Computed values

compound & symmetry & case & method & density of electronic states g(E) within roughly 0.2 eV on either side of the Fermi level [states/eV per atom] & spin polarisation near the Fermi level [%] & highest spin magnetic moment among all atomic sites [μ_B] \\
\hline
L11 PtCo(11$\bar{2}$0) surface & R$\bar{3}$m, rhombohedral & 6.7 Å thin film & PBEsol & 1.223 & -64.24 & 1.983 \\
NiMnS$_2$(10$\bar{1}$0) surface & R$\bar{3}$m, rhombohedral & 3.8 Å thin film & LDA & 0.716 & -7.27 & 2.205 \\